DFT results

[WC] fcc tin(111) slab, 11.2 Å film (remark: doubtful: it includes the strain energy of another functional's geometry): surface energy σ = 0.4 J m-2 [expt.: Sn (I41/amd): mean surface energy = 0.685 J/m² (at the melting point)]
[LDA] orthorhombic CoNiSi₄(100) slab in Pmmn, orthorhombic, 3.8 Å film (remark: doubtful: it includes the strain energy of another functional's geometry): surface energy σ = 2.0 J m-2
[GGA-PBE] tetragonal SrRu₂As₂(100) slab in I4/mmm, tetragonal, 4.2 Å film (remark: doubtful: it includes the strain energy of another functional's geometry): surface energy σ = 1.3 J m-2
[LDA] monoclinic NbVO₅(010) slab in Cm, monoclinic, 9.3 Å film (remark: doubtful: it includes the strain energy of another functional's geometry): surface energy σ = 0.9 J m-2
[GGA-PBE] rhombohedral PtCoOSe(112̄0) slab in R3m, rhombohedral, 7.7 Å film (remark: doubtful: it includes the strain energy of another functional's geometry): surface energy σ = 0.5 J m-2
[CHGNet 0.3.0 (machine-learned potential)] zinc blende indium phosphide(110) slab in F4̄3m, cubic, 6.3 Å film: surface energy σ = 0.2 J m-2 [expt.: surface energy = 0.86 J/m² ((110) face, fracture surface energy)]
[PET-OMat-S (machine-learned potential)] monoclinic Na₂CdSnSe₄(010) slab in C2/m, monoclinic, 6.0 Å film: surface energy σ = 0.3 J m-2
[r²SCAN] β-tin nitride(0001) slab, 6.9 Å film (remark: doubtful: it includes the strain energy of another functional's geometry): surface energy σ = 1.8 J m-2
[GGA-PBE] trigonal Ru₂Ni(112̄0) slab in P3̄m1, trigonal, 5.3 Å film (remark: doubtful: it includes the strain energy of another functional's geometry): surface energy σ = 2.5 J m-2
[GGA-PBE] δ′-NbN in P63/mmc, (10-10) surface, 5.2 Å film: surface energy σ = 2.1 J m-2
[GGA-PBEsol] cubic TiCo(110) slab in Pm3̄m, cubic, 4.2 Å film (remark: doubtful): surface energy σ = 2.0 J m-2
[GGA-PBE] monoclinic Nb₂Se₃(010) slab in P2₁/m, monoclinic, 5.2 Å film: surface energy σ = 0.7 J m-2
[GGA-PBEsol] hexagonal KSrCO₃F(112̄0) slab in P6̄m2, hexagonal, 10.5 Å film: surface energy σ = 0.4 J m-2
[PET-OMat-S (machine-learned potential)] LaPd2Sb2 in P4/nmm, (100) surface, 4.6 Å film: surface energy σ = 0.6 J m-2
[r²SCAN] tetragonal Fe2As in P4/nmm, (100) surface, 7.3 Å film (remark: doubtful: it includes the strain energy of another functional's geometry): surface energy σ = 1.1 J m-2
[GGA-PBEsol] AlB2-type molybdenum diboride(112̄0) slab, 10.6 Å film: surface energy σ = 2.5 J m-2